DFT results

Formula & Symmetry & System & Method & Closest P-Ta contact [angstrom] & Distance from P to the nearest ideal Ta lattice site [angstrom] & Jump length of P [angstrom] \\
\hline
Ta & Im-3m & P migration by the interstitial mechanism, at the highest saddle for diffusion in three dimensions, P next to 8 Ta & DFT (r2SCAN) & 2.33 & 1.85 & 1.65 \\